DFT results

The (100) surface of HfZrN2 [Pmmn] (6.3 Å film) was studied in GGA-PBE (remark: doubtful: it includes the strain energy of another functional's geometry), where its E$_{surf}$ equals 2.52 J/m². Nb$_{4}$CN$_{2}$ [No. 139] was studied in GGA-PBE (remark: without LO-TO splitting), where its highest phonon wavenumber at q = 0 (without LO–TO splitting) equals 677 cm⁻¹. indium aluminum gallium oxide (InAl$_{2}$GaO$_{6}$) [No. 146] was studied in MACE-MPA-0+D3(BJ) (machine-learned potential), where its volume per atom equals 9.9 A^3/atom. a hexagonal diamond silicon(11-20) slab [No. 194] (H-terminated 9.6 Å slab) was studied in GGA-PBEsol, where its surface energy γ relative to the bulk crystal and gas-phase H$_{2}$ equals 0.197 J/m².